Computed values

Calculations on Ba3IrPt (R-3m) with r2SCAN+rVV10 yield a compression modulus of 21 GPa. Calculations on Ba2Mn(HPO4)2(H2PO4)2 (P21/c) with r2SCAN+U yield an energy above the ground-state hull of 0.0 meV per atom and a density of 3.61 g/cm^3. Calculations on UNiRuPt (Pmmm) with r2SCAN yield a U 6d PDOS at EF (states/eV/U atom) of 0.12, a U 5f PDOS at EF (states/eV/U atom) of 2.28, a Ni 3d PDOS at EF (states/eV/Ni atom) of 0.44, a Ru 4d PDOS at EF (states/eV/Ru atom) of 0.24 and a Pt 5d PDOS at EF (states/eV/Pt atom) of 0.21. With r2SCAN, we obtain for CaNi2P4 (Fddd) a Ca 3d PDOS at EF (states/eV/Ca atom) of 0.14, a Ni 3d PDOS at EF (states/eV/Ni atom) of 0.52 and a P 3p PDOS at EF (states/eV/P atom) of 0.23. With r2SCAN, we obtain for Ag3GeF7 (Cm) a conduction-band effective mass of 0.59 m₀. With r2SCAN, we obtain for La4Pd12Zn (Im-3m) a CIE L* of 75, a CIE a* of -2, a b* of 0.00 and a C* of 2. Calculations on Ti2Ni3Sn2 (R3m) with r2SCAN yield a reflectivity at 450 nm of 47 %, a reflectivity at 550 nm of 46 %, a reflectivity at 633 nm of 45 % and a reflectivity at 650 nm of 46 %. With HSE06, we obtain for CsRbSn2Sb2 (P3m1) a calculated band gap of 0.6 eV. With r2SCAN, we obtain for LaSc2Ga3 (P4/mmm) a nearest-neighbour bond length d(Sc–Ga) of 2.89 Å and a nearest-neighbour bond length d(La–Ga) of 3.25 Å. Calculations on K3Na2InO4 (P21/c) with r2SCAN yield a bulk/shear modulus ratio of 2.30, a longitudinal elastic wave velocity (vl) of 4.71 km s⁻¹, a transverse elastic wave velocity vt of 2.47 km s⁻¹, a Debye velocity of 2.76 km s⁻¹, a ΘD of 316 K and a lower limit of lattice thermal conductivity of 0.79 W m⁻¹ K⁻¹. With r2SCAN+U, we obtain for FeGa(BO3)2 (R-3) an energy above the ground-state hull of 5 meV per atom and a density of 4.59 g/cm^3. Calculations on TiCrMn2 (Fm-3m) with r2SCAN yield an atomic volume of 14 Å³/atom. Calculations on MnScGaS4 (Pnma) with r2SCAN yield a magnetic moment of 0.0 Bohr magnetons per atom. Calculations on AgPbSF (P4/nmm) with r2SCAN shifted to the HSE06 gap yield an ordinary-ray index of refraction at a wavelength of 589 nm of 3.15 and a refractive index for 589 nm light polarised parallel to the c-axis of 2.73. Calculations on ScHf2Zr5 (I4/mmm) with r2SCAN yield a mean Bader basin volume V_Bader of Sc of 13.4 Å^3, a mean Bader basin volume V_Bader of Hf of 28.2 Å^3 and a mean Bader basin volume V_Bader of Zr of 23.0 Å^3. Calculations on K2(H6TeO6)(SeO4) (C2/c) with r2SCAN yield a band gap pressure coefficient of 61.5 meV/GPa, a calculated slope of Eg versus the natural logarithm of volume of -1.60 eV, a calculated direct band gap deformation potential ∂Eg,dir/∂ln V of -2.39 eV and a bulk modulus B of 26.0 GPa. With r2SCAN+rVV10, we obtain for Rb2BiInTe4 (I-42m) a mean Bader basin volume V_Bader of Rb of 27.8 Å^3, a mean Bader basin volume V_Bader of Bi of 31.1 Å^3, a mean Bader basin volume V_Bader of In of 23.4 Å^3 and a mean Bader basin volume V_Bader of Te of 46.9 Å^3. Calculations on the 119Sn Mössbauer spectrum of Ba2Rh3PdSn4 (P-4m2) with r2SCAN yield an average isomer shift relative to CaSnO3 or SnO2 of 1.85 mm/s. With r2SCAN, we obtain for Cu2Cr3TaS8 (Pmma) a Fermi-level DOS including spin-orbit effects of 0.23 per eV per atom and a cohesion energy calculated with SO coupling of 4.47 eV per atom. With r2SCAN, we obtain for ScMgTl2 (P4/mmm) a reflectivity at 450 nm of 57 %, a reflectivity at 550 nm of 66 %, a reflectivity at 633 nm of 68 % and a reflectivity at 650 nm of 69 %. Calculations on Li6Zr6HCl18 (P1) with r2SCAN yield a DOS effective mass md* of the conduction band of 5.2 m₀, a Nc at 300 K of 2.9e+20 cm⁻³, a CB1–CB2 separation within the CBM spin channel of 0.67 eV, a separation between the spin-up and spin-down conduction band minima of 0.62 eV, a hole effective mass mp* of 40 m₀ and a mh* (DOS) of 13 m₀. With r2SCAN+rVV10, we obtain for C26H28CoN2O10 (P-1) an E_form of -0.4 eV per atom. With r2SCAN+rVV10 shifted to the HSE06 gap, we obtain for CsPbAsBr6 (P312) a long-wavelength refractive index of 2.04, an ε∞ of 4.18, a real refractive index (589 nm) of 2.16, a static electronic birefringence of 0.036, a 589 nm birefringence of 0.048 and an Abbe's number of 12. Calculations on NiV3S6 (P-1) with HSE06 yield a calculated band gap of 0.3 eV. With r2SCAN, we obtain for V6AlSb (Amm2) a bandgap calculated with spin–orbit coupling (SOC) of 0.00 eV. Calculations on Ag2VO3F (P21/c) with r2SCAN yield a conduction-band effective mass of 8.30 m₀. With r2SCAN shifted to the HSE06 gap, we obtain for FrMgInF6 (Imma) an optical absorption edge at 1 μm⁻¹ (direct transitions only) of 7.10 eV, a calculated energy difference ΔE (absorption onset minus band gap) of 0.30 eV, an optical absorption edge at 10 μm⁻¹ (direct transitions only) of 8.28 eV, a direct optical absorption coefficient α at λ = 589 nm of 0.00 per μm and an ideal solar cell efficiency for a 0.5 μm thick absorber with direct absorption only of 0.0 %. Calculations on Sc8Ru2Pd (Imm2) with r2SCAN yield a n(Sc 3d) per atom summed over filled states of 1.8, a DOS-weighted average of E − EF over occupied Sc 3d states of -1.43 eV, a n(Ru 4d) per atom summed over filled states of 7.6, a DOS-weighted average of E − EF over occupied Ru 4d states of -2.13 eV, a n(Pd 4d) per atom summed over filled states of 9.2 and a DOS-weighted average of E − EF over occupied Pd 4d states of -3.62 eV. Calculations on TiNiIrGa (I-4m2) with r2SCAN yield an E_form of -0.7 eV per atom. With r2SCAN, we obtain for Ca2Ag3Zn4 (Fmmm) a ρλ along the worst axis of 14.4 ×10⁻¹⁶ Ω m². Calculations on Hf3SiO8 (P-43m) with r2SCAN yield a conduction-band effective mass of 2.20 m₀. Calculations on rutile MgF2 with r2SCAN yield a DOS effective mass md* of the conduction band of 0.54 m₀, a Nc at 300 K of 9.9e+18 cm⁻³, an energy of the next conduction band above the lowest one of 5.00 eV, a hole effective mass mp* of 3.3 m₀, a mh* (DOS) of 3.1 m₀ and an effective valence band density of states (300 K) of 1.4e+20 cm⁻³.